Computed values

Calculations on a W atom (bonded to 6 Cl, and to Ir of the surface) of intact adsorbed WCl6 on adsorbate-free Ir(111) (coverage = 0.98/nm2) with r²SCAN+rVV10 (remark: at best metastable, as a reacted form is lower) yield a smallest bond length d(W–Cl) of 2.31 Å, a distance from W to its farthest bonded Cl neighbor of 2.60 Å, an interatomic distance of the W-Ir bond (adsorbate to substrate) of 2.33 Å and a vertical distance above the highest heavy atom of the adsorbate-free surface of 2.6 Å.